C on O's site with added H near the interface of amorphous HfO2 on amorphous InGaZn4O7, 0.2 Å into the amorphous HfO2 from interface 1 by TASK (remark: one site in one model; one charge is only metastable; the passivant doesn't stay bonded at the defect; includes a wider rearrangement of the stack; the same calculation in HSE06 missed its lab check) => (+5/+4) charge transition level above the VBM of amorphous InGaZn4O7 3.67 eV